[rev-vdW-DF2//r2SCAN+rVV10] Si(100)-(2×1), with one H on each dimer atom, etch step (*Ge)2(*SiH)SiH + H2O2(g) → (*Ge)2SiH(OH) + *SiH(OH) (H2O2 breaking the Si-Si dimer bond; Ge in place of two of the site's Si neighbours), 1.18 nm² cell (remark: not checked against measurements): adsorption energy before reaction (negative if bound) = -0.21 eV, reaction energy (from the separated reactants to the product, at the best site found) = -5.02 eV
[r2SCAN+rVV10] α-cristobalite SiO2(101) with 4.9 single silanols per nm², reaction O-SiMe2(NMe2)* + HCOOH → O-SiMe2(O2CH)* + HNMe2 (co-reactant's ligand exchange; following O-H* + SiMe2(NMe2)2 → O-SiMe2(NMe2)* + HNMe2; the grafted Si is bonded to one O of the surface), 1.63 nm² cell (remark: not checked against measurements): adsorption energy before reaction (negative if bound) = -0.27 eV, reaction energy (from the separated reactants to the separated products) = -0.46 eV, reaction energy (from the separated reactants to the adsorbed products, before desorption) = -0.76 eV, desorption energy of the gaseous product = 0.30 eV
[HSE06-D3(BJ)//r2SCAN+rVV10] adsorbate-free Si(001)-(2×1), reaction SiH4(g) → SiH3* + H* (dissociative adsorption; SiH3 goes to the Ge atom and H to the Si atom) at the two atoms of one dimer (bare Si and bare Ge), 2.36 nm² simulation cell (remark: not checked against measurements): adsorption energy before reaction (negative if bound) = -0.61 eV, reaction energy (from the separated reactants to the product) = -2.01 eV